Calculated properties

Formula	System	Method	Remark	Result
reaction H3PO4 + Ti(OH)(OSiH3)3 → Ti(OH)(OSiH3)2(OP(O)(OH)2) + SiH3(OH) in aqueous solution	un-ionized molecules at 1 M in pure water, without explicit solvation	DLPNO-CCSD(T)/CBS//B3LYP-D4 plus ωB97M-V/SMD solvation	checked against only a few measurements	reaction Gibbs energy ΔrG at 25 °C 8.1 kJ/mol
conversion of HOCl and GeH(OH)(SiH3)2 to HCl and GeH(OH)(SiH3)(OSiH3) in an aqueous medium	un-ionized molecules at 1 M in pure water, without explicit solvation	ωB97M-V/C-PCM//B3LYP-D4	checked against only a few measurements	reaction Gibbs energy ΔrG at 25 °C -364.5 kJ/mol
the aqueous reaction H3PO4 + SiF(OH)2(CH2SiH3) → SiH3(CH3) + SiF(OH)2(OP(O)(OH)2)	undissociated molecules at 1 mol/L in pure water, no explicit solvent	LC-ωPBE-D3(BJ)/SMD//B3LYP-D4	checked against only a few measurements	reaction Gibbs energy ΔrG at 25 °C -72.9 kJ/mol
reaction of Ta(O)(OH)2(NHTa(O)(OH)2) with HCl in water to yield Ta(O)(OH)2(NH2) and Ta(O)Cl(OH)2	un-ionized molecules at 1 M in pure water, without explicit solvation	DLPNO-CCSD(T)/CBS//B3LYP-D4 plus ωB97M-V/SMD solvation	checked against only a few measurements	reaction Gibbs energy ΔrG at 25 °C -61.2 kJ/mol
conversion of SiH2F(SiH3) and H2O2 to H2O and SiHF(OH)(SiH3) in an aqueous medium	un-ionized molecules at 1 M in pure water, without explicit solvation	ωB97M-V/C-PCM//B3LYP-D4	checked against only a few measurements	reaction Gibbs energy ΔrG at 25 °C -436.0 kJ/mol
the aqueous reaction HOCl + SiH(OH)2(SiH3) → HCl + Si(OH)3(SiH3)	undissociated molecules at 1 mol/L in pure water, no explicit solvent	r2SCAN-D4/SMD//B3LYP-D4	checked against only a few measurements	reaction Gibbs energy ΔrG at 25 °C -365.8 kJ/mol
conversion of SiF3(SiH2CH3) and HF to SiH3(CH3) and SiF4 in an aqueous medium	un-ionized molecules at 1 M in pure water, without explicit solvation	ωB97M-V/SMD//B3LYP-D4	checked against only a few measurements; the continuum hydrates HF too weakly	reaction Gibbs energy ΔrG at 25 °C -129.9 kJ/mol; Eel(products) − Eel(reactants) -122.5 kJ/mol
conversion of HF and SiF(OH)(GeH3)2 to SiF2(OH)(GeH3) and GeH4 in an aqueous medium	un-ionized molecules at 1 M in pure water, without explicit solvation	PBE0-D3(BJ)/SMD//B3LYP-D4	checked against only a few measurements; the continuum hydrates HF too weakly	reaction Gibbs energy ΔrG at 25 °C -124.4 kJ/mol
conversion of HOCl and SiH3(GeH3) to HCl and GeH2(OH)(SiH3) in an aqueous medium	un-ionized molecules at 1 M in pure water, without explicit solvation	ωB97M-V/C-PCM//B3LYP-D4	checked against only a few measurements	reaction Gibbs energy ΔrG at 25 °C -262.6 kJ/mol
the aqueous reaction SiF(SiH3)3 + HOCl → HCl + SiF(SiH3)2(OSiH3)	undissociated molecules at 1 mol/L in pure water, no explicit solvent	LC-ωPBE-D3(BJ)/SMD//B3LYP-D4	checked against only a few measurements	reaction Gibbs energy ΔrG at 25 °C -425.8 kJ/mol
reaction of In(NH2)2(NH3)(NHIn(NH2)2(NH3)) with H2O in water to yield In(OH)(NH2)2(NH3) and In(NH2)3(NH3)	un-ionized molecules at 1 M in pure water, without explicit solvation	r2SCAN-D4/SMD//B3LYP-D4	checked against only a few measurements	reaction Gibbs energy ΔrG at 25 °C -24.8 kJ/mol
the aqueous reaction HF + Ge(OH)2(GeH3)(OGeH3) → GeH3(OH) + GeF(OH)2(GeH3)	undissociated molecules at 1 mol/L in pure water, no explicit solvent	DLPNO-CCSD(T)/CBS//B3LYP-D4 plus ωB97M-V/SMD solvation	checked against only a few measurements; the continuum hydrates HF too weakly	reaction Gibbs energy ΔrG at 25 °C -28.6 kJ/mol